Simulation summary

Task: estimate the SG4 result for neutral In_P (site 3 of 3) in trigonal Al1 In5 N3 P3 [P3m1] (36-atom cell).
Answer: density of states within about 0.4 eV of the Fermi energy 0.159 states/eV per atom

Task: estimate the r2SCAN+D3(BJ)+SOC result for neutral Vac_Sr in rhombohedral Ga4 Ir1 Rh2 Sr1 [R-3m] (32-atom cell).
Answer: density of states within about 0.4 eV of the Fermi energy 0.341 states/eV per atom

Q: What does PET-OMat-S (machine-learned potential) give for tetragonal As1 Ba1 Ru1 [P4/nmm]?
A: The mean atomic volume is 29.7 Å^3/atom.

Task: estimate the SevenNet-0 (machine-learned potential) result for a neutral Fe vacancy in FeRh4CuGa2 [P4/mmm] (32-atom cell, from the pure elements).
Answer: formation energy E_f 1.17 eV

Q: What does PBEsol give for a (110)-oriented monoclinic As2 S1 Sc6 surface [C2/m] (14.1 Å film)?
A: The specific surface energy is 1.55 J m-2.

Q: What does HSE06 give for a thin (10-10)-oriented layer of Ni1 Ru2 Sc3 Sn3 (about 13 Å thick (on the ordered crystal's own axes), with Hf for the outermost Sc)?
A: The density of states within about 0.2 eV of the Fermi energy is 0.457 states/eV per atom.

Task: estimate the WC result for TiPdGe [P-6m2].
Answer: density of states within about 0.4 eV of the Fermi energy 0.632 states/eV per atom

Task: estimate the HSE06 result for Pt7Ag5 [P2/m].
Answer: density of states within about 0.4 eV of the Fermi energy 0.585 states/eV per atom

Task: estimate the HSE03 result for trigonal Al1 Fe9 Ga2 [P-3m1].
Answer: density of states within about 0.4 eV of the Fermi energy 0.504 states/eV per atom, spin polarisation in the vicinity of the Fermi level -47.38 %, largest local spin magnetic moment μ_spin 3.038 μB and E_mix (ref. Fe3Ga and Fe3Al, both Pm-3m) 0.568 meV/atom

Q: What does AM05 give for S_O in a sheet of Ni1 O2 (1 in 24) (remark: doubtful)?
A: The CBM depth below vacuum is 6.33 eV.

Task: estimate the PBEsol result for a (010)-oriented monoclinic H1 Lu1 O1 Se1 surface [P21/m] (3.9 Å film).
Answer: specific surface energy 0.56 J m-2

Q: What does HSE06 give for the (010) surface of Cu2ZnSiSSe3 [Cm] (7.7 Å film)?
A: The specific surface energy is 0.45 J m-2.

Task: estimate the HSE03 result for a thin (001)-oriented layer of Mg1 Ru6 V5 (about 13 Å thick ({110} on the underlying cubic axes), with Os for the outermost Ru).
Answer: density of states within about 0.2 eV of the Fermi energy 0.557 states/eV per atom

Task: estimate the PET-OMat-S (machine-learned potential) result for orthorhombic Al3 Ga1 In1 Sb5 [Imm2].
Answer: softest optical mode frequency at q = 0 (negative if unstable) 39.37 cm⁻¹

Q: What does PET-OMat-S (machine-learned potential) give for hexagonal Al3 Pd2 Pt1 Zr3 [P-62m] (remark: doubtful: it relaxed to a cell whose proportions differ from the given one's by over 8%)?
A: The single-crystal elastic constant C44 is 71.20 GPa, the Poisson's ratio ν_H in the Hill approximation is 0.387, the polycrystalline longitudinal sound velocity is 4.835 km s⁻¹, the isotropic aggregate V_S is 2.075 km s⁻¹ and the Debye characteristic temperature from elastic data is 266.7 K.

Task: estimate the LDA result for N_O in rhombohedral Ca3 O1 Zn1 [R-3m] (1 in 7).
Answer: density of states within about 0.4 eV of the Fermi energy 0.642 states/eV per atom